Calculated properties

crystal  space group  method  remark  E_form [eV/atom]
orthorhombic HfRhGa  Pnma, orthorhombic  HSE  doubtful: it includes the strain energy of another functional's geometry  -0.94